Computed values

Within r²SCAN+D3(BJ)-ATM, GeNb2Pd2Si [Pmc2_1] (remark: doubtful: it includes the strain energy of another functional's geometry) is found to have a formation energy of -0.64 eV/atom.

Within HSEsol, HfZr2TiS8 [C222] is found to have a computed smallest direct gap of 0.566 eV.

the Pt-Ni compound Pt7Ni [I4/mmm] was studied in PBEsol (remark: not the ground state), where its formation energy equals -0.02 eV/atom.

Y2Hf2Co3 [R-3m] was studied in LDA, where its density of states within about 0.2 eV of the Fermi level equals 0.656 states/eV per atom.